{"compound": "a-SiO₂ functionalized with OH at 4.1 groups/nm²", "system": "O atom (in a molecule with no bond to the surface; bonded to C; accepting 2 H bonds from O) of intact adsorbed benzaldehyde, coverage = 0.69/nm2", "method": "PBEsol ΔSCF on r²SCAN+rVV10 geometries", "remark": "its lab check passed, but had no case like this; one small patch, and a learned potential made the glass; the surface is metastable, as it has a lower form; at best metastable, as a reacted form is lower", "O 1s BE (vs. E_vac of the adsorbate-free surface, one-point calibration to experiment) [eV]": 538.09, "O 1s relative binding energy (substrate line set to zero) [eV]": -0.07}